Simulation summary

With rVV10, we obtain for monoclinic GeSb2STe3 (Cm, #8) a volume of 31 Å³/atom.
With DFT (PBEsol), we obtain for the (11-20) surface of PbSnSe2 (R-3m) (6.4 Å film) a mean distance to the nearest neighbour of 2.885 Å, a distance between the film's outermost nuclei of 4.077 Å and a shortest distance between two atoms of 2.828 Å.
With PBE+D3(BJ), we obtain for neutral V_{Mo} in trigonal WMoSSe3 (P3m1, #156) (24-atom cell) a mean outward shift of the defect site's first shell of neighbours of -0.081 Å and a largest shift of a host atom of 0.088 Å.
Calculations on the (11-20) trigonal ordered In0.5Ga0.5Sb surface (P3m1, #156) (6.7 Å film) with RPBE (remark: doubtful: it includes the strain energy of another functional's geometry) yield a surface energy of 0.2 J/m2.
With HSE06 hybrid DFT, we obtain for the (11-20) rhombohedral ordered SnSe0.5Te0.5 surface (R-3m, #166) (4.3 Å film) a calculated band gap of 1.5 eV.
Calculations on the (111) surface of L12 Pt3Zn (Pm-3m) (4.5 Å film) with DFT (PBEsol) yield a mean distance to the nearest neighbour of 2.690 Å, a distance between the film's outermost nuclei of 2.319 Å and a shortest distance between two atoms of 2.676 Å.
With PBE+D3, we obtain for monoclinic In4PAsSb2 (Cm, #8) (under +3% of biaxial strain in the (001) plane (on the ordered crystal's own axes)) a density of states within about 0.4 eV of the Fermi level of 0.073 states/eV per atom.
With DFT-LDA, we obtain for the (010) surface of orthorhombic InS (Pnnm) (21.4 Å film) (remark: doubtful: it includes the strain energy of another functional's geometry) a surface energy of 0.9 J/m2.
Calculations on N_{C} in cubic Si4GeC3 (P-43m, #215) (16.7% N) with r2SCAN meta-GGA yield a density of states within about 0.4 eV of the Fermi level of 0.066 states/eV per atom.
Calculations on the (10-10) surface of MgGdGa (P-62m) (18.8 Å film) with MACE-MPA-0 (machine-learned potential) yield a surface energy of 1.2 J/m2.
With DFT (PBE), we obtain for rhombohedral MgZnGe2O6 (R3, #146) a volume of 10 Å³/atom.
Calculations on an ultrathin sheet of ZrSeS with DFT (PBE) yield a hole mass (harmonic mean over directions) of 0.191 m_e.